compound & space group & theory & result \\
\hline
tetragonal Cs2HgPdF6 & I4/mmm, no. 139 & r2SCAN & number of electrons in occupied 2p states per F atom 5.7; occupied F 2p band centre relative to the VBM -4.12 eV \\
SbAs3 & R3m & r²SCAN+rVV10 & number of electrons in occupied 4p states per As atom 3.3; occupied As 4p band center relative to the Fermi level -4.00 eV \\
orthorhombic La8In3Sn & Pmmn, no. 59 & r2SCAN & number of electrons in occupied 5d states per La atom 2.2; occupied La 5d band center relative to the Fermi level -1.24 eV; number of electrons in occupied 4f states per La atom 0.1; occupied La 4f band center relative to the Fermi level -0.82 eV; number of electrons in occupied 5s states per In atom 1.2; occupied In 5s band center relative to the Fermi level -5.15 eV \\
triclinic C8H9NO4S & P-1, no. 2 & r²SCAN+rVV10 & number of electrons in occupied 2p states per C atom 2.8; occupied C 2p band centre relative to the VBM -5.02 eV; number of electrons in occupied 1s states per H atom 0.6; occupied H 1s band centre relative to the VBM -6.15 eV; number of electrons in occupied 2p states per O atom 4.7; occupied O 2p band centre relative to the VBM -4.08 eV \\
monoclinic Pb6SeS5 & C2/m, no. 12 & r²SCAN+rVV10 & number of electrons in occupied 6s states per Pb atom 1.9; occupied Pb 6s band centre relative to the VBM -7.48 eV; number of electrons in occupied 6p states per Pb atom 1.5; number of electrons in occupied 4p states per Se atom 4.6; occupied Se 4p band centre relative to the VBM -2.57 eV; number of electrons in occupied 3p states per S atom 4.7 \\
monoclinic Pd4Pt3Ga & C2/m, no. 12 & r2SCAN & number of electrons in occupied 4d states per Pd atom 9.3; occupied Pd 4d band center relative to the Fermi level -2.81 eV; number of electrons in occupied 5d states per Pt atom 9.0; occupied Pt 5d band center relative to the Fermi level -2.98 eV; number of electrons in occupied 4s states per Ga atom 1.1; occupied Ga 4s band center relative to the Fermi level -7.26 eV \\
orthorhombic Sc2Pd5Si3 & Cmc21, no. 36 & r2SCAN & number of electrons in occupied 3d states per Sc atom 1.8; occupied Sc 3d band center relative to the Fermi level -2.34 eV; number of electrons in occupied 4d states per Pd atom 9.3; occupied Pd 4d band center relative to the Fermi level -3.89 eV; number of electrons in occupied 3p states per Si atom 3.0; occupied Si 3p band center relative to the Fermi level -3.77 eV \\
tetragonal Y2MgCu3Ge4 & P-4m2, no. 115 & r2SCAN & number of electrons in occupied 4p states per Ge atom 3.4; occupied Ge 4p band center relative to the Fermi level -3.24 eV \\
monoclinic Zr8NbBi2 & C2/m, no. 12 & r2SCAN & number of electrons in occupied 6p states per Bi atom 3.6; occupied Bi 6p band center relative to the Fermi level -3.55 eV \\
tetragonal MoGa & P4/nmm, no. 129 & r2SCAN & number of electrons in occupied 4d states per Mo atom 5.3; occupied Mo 4d band center relative to the Fermi level -2.36 eV; number of electrons in occupied 4s states per Ga atom 1.0; occupied Ga 4s band center relative to the Fermi level -6.69 eV; number of electrons in occupied 4p states per Ga atom 2.1; occupied Ga 4p band center relative to the Fermi level -3.71 eV \\
Au6Zn8Sn & R-3 & r2SCAN & number of electrons in occupied 5p states per Sn atom 3.4; occupied Sn 5p band center relative to the Fermi level -3.84 eV \\
MgHgTe2 & C2/c & r²SCAN+rVV10 & number of electrons in occupied 5d states per Hg atom 9.9; occupied Hg 5d band centre relative to the VBM -6.63 eV; number of electrons in occupied 5s states per Te atom 1.9; occupied Te 5s band centre relative to the VBM -10.64 eV; number of electrons in occupied 5p states per Te atom 5.0; occupied Te 5p band centre relative to the VBM -1.88 eV \\